Simulation summary

MACE-MPA-0 (machine-learned potential) run on monoclinic KLiTaNbO6 (space group C2) finished: lowest zone-centre optic mode frequency (negative when imaginary) = 45.47 cm⁻¹